First-principles data

Q: What does r²SCAN give for CaCoAgGe (P4/nmm)?
A: The incompressibility is 60 GPa.